crystal; symmetry; system; functional; remark; result
Hf5MnZn4 intermetallic; P4/mmm; (001) face; r2SCAN; on the Hf side of (001), next to Hf; "kinetic barrier to dissociation of surface-bound H2 with the r2SCAN meta-GGA 0.20 eV; DFT-r2SCAN reaction barrier for H2 dissociation starting from the free molecule and clean surface 0.009 eV; adsorption energy ΔE_ads of H2 dissociated into neighboring fragments, calculated with r2SCAN -1.43 eV; H2 dissociation TS energy (r2SCAN) 0.01 eV"
La3Al4Si6 (lanthanum aluminum silicide); P-3m1; (10-13) face; r2SCAN; on (10−13), next to La and Si; "kinetic barrier to dissociation of surface-bound H2 with the r2SCAN meta-GGA 0.73 eV; DFT-r2SCAN reaction barrier for H2 dissociation starting from the free molecule and clean surface 0.601 eV; adsorption energy ΔE_ads of H2 dissociated into neighboring fragments, calculated with r2SCAN 0.27 eV; H2 dissociation TS energy (r2SCAN) 0.60 eV"
ZnAl2GeN4(010); Pmn2_1; -; r2SCAN; on (010), nearest to N and Zn; "kinetic barrier to dissociation of surface-bound H2 with the r2SCAN meta-GGA 0.04 eV; H2 dissociation TS energy (r2SCAN) -0.09 eV"
Fe7Ga intermetallic; I4/mmm; (001) face; r2SCAN; on the Fe side of (001), next to Fe; "kinetic barrier to dissociation of surface-bound H2 with the r2SCAN meta-GGA 0.20 eV; DFT-r2SCAN reaction barrier for H2 dissociation starting from the free molecule and clean surface 0.12 eV; adsorption energy ΔE_ads of H2 dissociated into neighboring fragments, calculated with r2SCAN -0.53 eV; H2 dissociation TS energy (r2SCAN) 0.12 eV"
HfMnGe (hafnium manganese germanide); P-62m; (11-21) face; r2SCAN; on the HfGe side of (11−21), nearest to Hf; "kinetic barrier to dissociation of surface-bound H2 with the r2SCAN meta-GGA 0.45 eV; DFT-r2SCAN reaction barrier for H2 dissociation starting from the free molecule and clean surface 0.086 eV; H2 dissociation TS energy (r2SCAN) 0.09 eV"
CaZnSi; P-6m2; (0001) surface; r2SCAN; on (0001), nearest to Ca; "kinetic barrier to dissociation of surface-bound H2 with the r2SCAN meta-GGA 0.11 eV; H2 dissociation TS energy (r2SCAN) -0.01 eV"
Ti9In3O2; C2/m; (001) surface; r2SCAN; on the O side of (001), next to Ti; "kinetic barrier to dissociation of surface-bound H2 with the r2SCAN meta-GGA 0.06 eV; adsorption energy ΔE_ads of H2 dissociated into neighboring fragments, calculated with r2SCAN -1.24 eV; H2 dissociation TS energy (r2SCAN) -0.14 eV"
MoMn2B4 (molybdenum manganese boride); Immm; (112) face; r2SCAN; on (112), nearest to B and Mn; "kinetic barrier to dissociation of surface-bound H2 with the r2SCAN meta-GGA 0.37 eV; DFT-r2SCAN reaction barrier for H2 dissociation starting from the free molecule and clean surface 0.244 eV; H2 dissociation TS energy (r2SCAN) 0.24 eV"
PbCu2SiS4; P3221; (0001) surface; r2SCAN; on (0001), next to Cu and S; "kinetic barrier to dissociation of surface-bound H2 with the r2SCAN meta-GGA 0.84 eV; DFT-r2SCAN reaction barrier for H2 dissociation starting from the free molecule and clean surface 0.658 eV; adsorption energy ΔE_ads of H2 dissociated into neighboring fragments, calculated with r2SCAN 0.06 eV; H2 dissociation TS energy (r2SCAN) 0.66 eV"
Zr2TaB6 (zirconium tantalum boride); P6/mmm; (10-13) face; r2SCAN; on (10−13), next to B and Ta; "kinetic barrier to dissociation of surface-bound H2 with the r2SCAN meta-GGA 0.35 eV; H2 dissociation TS energy (r2SCAN) -0.04 eV; adsorption energy ΔE_ads of H2 dissociated into neighboring fragments, calculated with r2SCAN -0.32 eV"
Sc2Co2Al intermetallic; Immm; (001) face; r2SCAN; on (001), next to Sc; "kinetic barrier to dissociation of surface-bound H2 with the r2SCAN meta-GGA 0.15 eV; H2 dissociation TS energy (r2SCAN) 0.00 eV"
Nb5Sb4 (niobium antimonide); I4/m; (110) face; r2SCAN; on (110), next to Nb; "kinetic barrier to dissociation of surface-bound H2 with the r2SCAN meta-GGA 0.81 eV; DFT-r2SCAN reaction barrier for H2 dissociation starting from the free molecule and clean surface 0.47 eV; adsorption energy ΔE_ads of H2 dissociated into neighboring fragments, calculated with r2SCAN 0.28 eV; H2 dissociation TS energy (r2SCAN) 0.47 eV"
Nb4CoGe (niobium cobalt germanide); P4/mcc; (100) face; r2SCAN; on (100), nearest to Nb; "kinetic barrier to dissociation of surface-bound H2 with the r2SCAN meta-GGA 0.07 eV; adsorption energy ΔE_ads of H2 dissociated into neighboring fragments, calculated with r2SCAN -1.55 eV; H2 dissociation TS energy (r2SCAN) -0.49 eV"
Sc3Mg4Al intermetallic; Immm; (001) face; r2SCAN; on the ScMg side of (001), next to Sc; "kinetic barrier to dissociation of surface-bound H2 with the r2SCAN meta-GGA 0.07 eV; H2 dissociation TS energy (r2SCAN) -0.28 eV"
La9Sb5O5(001); P4/n; -; r2SCAN; on (001), next to La; "kinetic barrier to dissociation of surface-bound H2 with the r2SCAN meta-GGA 0.67 eV; DFT-r2SCAN reaction barrier for H2 dissociation starting from the free molecule and clean surface 0.589 eV; adsorption energy ΔE_ads of H2 dissociated into neighboring fragments, calculated with r2SCAN -0.51 eV; H2 dissociation TS energy (r2SCAN) 0.59 eV"
BaPbOTe(001); Pnma; -; r2SCAN; on (001), next to Ba and O; "kinetic barrier to dissociation of surface-bound H2 with the r2SCAN meta-GGA 0.78 eV; DFT-r2SCAN reaction barrier for H2 dissociation starting from the free molecule and clean surface 0.72 eV; H2 dissociation TS energy (r2SCAN) 0.72 eV"
alpha-BaZn2As2; Pnma; (001) surface; r2SCAN; on (001), next to As and Ba; "kinetic barrier to dissociation of surface-bound H2 with the r2SCAN meta-GGA 0.56 eV; DFT-r2SCAN reaction barrier for H2 dissociation starting from the free molecule and clean surface 0.478 eV; H2 dissociation TS energy (r2SCAN) 0.48 eV"
CaCdGe (calcium cadmium germanide); P-62m; (11-21) face; r2SCAN; on the CaGe side of (11−21), next to Ca and Ge; "kinetic barrier to dissociation of surface-bound H2 with the r2SCAN meta-GGA 0.23 eV; DFT-r2SCAN reaction barrier for H2 dissociation starting from the free molecule and clean surface 0.115 eV; H2 dissociation TS energy (r2SCAN) 0.12 eV"
Lu2W3O12 (lutetium tungsten oxide); Pbcn; (100) face; r2SCAN; on (100), next to O and W; "kinetic barrier to dissociation of surface-bound H2 with the r2SCAN meta-GGA 1.86 eV; DFT-r2SCAN reaction barrier for H2 dissociation starting from the free molecule and clean surface 1.689 eV; adsorption energy ΔE_ads of H2 dissociated into neighboring fragments, calculated with r2SCAN 0.96 eV; H2 dissociation TS energy (r2SCAN) 1.69 eV"
Eu2SiO4(101); Pnma; -; r2SCAN; on (101), next to Eu and O; "kinetic barrier to dissociation of surface-bound H2 with the r2SCAN meta-GGA 0.77 eV; DFT-r2SCAN reaction barrier for H2 dissociation starting from the free molecule and clean surface 0.642 eV; adsorption energy ΔE_ads of H2 dissociated into neighboring fragments, calculated with r2SCAN 0.42 eV; H2 dissociation TS energy (r2SCAN) 0.64 eV"
Zr4Cu2In5; P2/m; (100) surface; r2SCAN; on the first side of (100), next to Zr; "kinetic barrier to dissociation of surface-bound H2 with the r2SCAN meta-GGA 0.25 eV; H2 dissociation TS energy (r2SCAN) -0.07 eV"
Nb5B6 (niobium boride); Cmmm; (131) face; r2SCAN; on (131), next to B and Nb; "kinetic barrier to dissociation of surface-bound H2 with the r2SCAN meta-GGA 0.28 eV; H2 dissociation TS energy (r2SCAN) -0.16 eV; adsorption energy ΔE_ads of H2 dissociated into neighboring fragments, calculated with r2SCAN -0.48 eV"
BaZnAsF(102); P4/nmm; -; r2SCAN; on (102), next to As and Zn; "kinetic barrier to dissociation of surface-bound H2 with the r2SCAN meta-GGA 1.04 eV; DFT-r2SCAN reaction barrier for H2 dissociation starting from the free molecule and clean surface 0.948 eV; adsorption energy ΔE_ads of H2 dissociated into neighboring fragments, calculated with r2SCAN 0.69 eV; H2 dissociation TS energy (r2SCAN) 0.95 eV"
AlB2-type ScB2(10-11); P6/mmm; -; r2SCAN; on (10−11), next to Sc; "kinetic barrier to dissociation of surface-bound H2 with the r2SCAN meta-GGA 0.25 eV; DFT-r2SCAN reaction barrier for H2 dissociation starting from the free molecule and clean surface 0.082 eV; H2 dissociation TS energy (r2SCAN) 0.08 eV"
B4 ZnO(10-10); -; -; r2SCAN; on (10−10), next to O and Zn; "kinetic barrier to dissociation of surface-bound H2 with the r2SCAN meta-GGA 0.24 eV; DFT-r2SCAN reaction barrier for H2 dissociation starting from the free molecule and clean surface 0.1 eV; adsorption energy ΔE_ads of H2 dissociated into neighboring fragments, calculated with r2SCAN -0.34 eV; H2 dissociation TS energy (r2SCAN) 0.10 eV"
Mo6Fe7; R-3m; (0001) surface; r2SCAN; on the Mo side of (0001), next to Mo; "kinetic barrier to dissociation of surface-bound H2 with the r2SCAN meta-GGA 0.02 eV; H2 dissociation TS energy (r2SCAN) -0.55 eV"
Ti8N5 (titanium nitride); P-4m2; (001) face; r2SCAN; on the Ti2N side of (001), next to Ti; "kinetic barrier to dissociation of surface-bound H2 with the r2SCAN meta-GGA 0.41 eV; DFT-r2SCAN reaction barrier for H2 dissociation starting from the free molecule and clean surface 0.07 eV; adsorption energy ΔE_ads of H2 dissociated into neighboring fragments, calculated with r2SCAN -1.63 eV; H2 dissociation TS energy (r2SCAN) 0.07 eV"
LaCoGeN(001); P4/nmm; -; r2SCAN; on the LaN side of (001), next to La and N; "kinetic barrier to dissociation of surface-bound H2 with the r2SCAN meta-GGA 0.07 eV; adsorption energy ΔE_ads of H2 dissociated into neighboring fragments, calculated with r2SCAN -0.61 eV; H2 dissociation TS energy (r2SCAN) -0.04 eV"
MgTi3N4 (magnesium titanium nitride); Cmmm; (201) face; r2SCAN; on (201), next to N and Ti; "kinetic barrier to dissociation of surface-bound H2 with the r2SCAN meta-GGA 0.69 eV; DFT-r2SCAN reaction barrier for H2 dissociation starting from the free molecule and clean surface 0.622 eV; adsorption energy ΔE_ads of H2 dissociated into neighboring fragments, calculated with r2SCAN 0.39 eV; H2 dissociation TS energy (r2SCAN) 0.62 eV"
YCu4Si2 (yttrium copper silicide); Cmmm; (041) face; r2SCAN; on (041), next to Cu; "kinetic barrier to dissociation of surface-bound H2 with the r2SCAN meta-GGA 0.51 eV; DFT-r2SCAN reaction barrier for H2 dissociation starting from the free molecule and clean surface 0.32 eV; H2 dissociation TS energy (r2SCAN) 0.32 eV"
Zn4BeS5 (zinc beryllium sulfide); I-4m2; (100) face; r2SCAN; on (100), next to S and Zn; "kinetic barrier to dissociation of surface-bound H2 with the r2SCAN meta-GGA 1.47 eV; DFT-r2SCAN reaction barrier for H2 dissociation starting from the free molecule and clean surface 1.396 eV; adsorption energy ΔE_ads of H2 dissociated into neighboring fragments, calculated with r2SCAN 1.19 eV; H2 dissociation TS energy (r2SCAN) 1.40 eV"
Fe4Co; I4/mmm; (110) surface; r2SCAN; on (110), next to Fe; "kinetic barrier to dissociation of surface-bound H2 with the r2SCAN meta-GGA 0.00 eV; adsorption energy ΔE_ads of H2 dissociated into neighboring fragments, calculated with r2SCAN -1.51 eV; H2 dissociation TS energy (r2SCAN) -0.35 eV"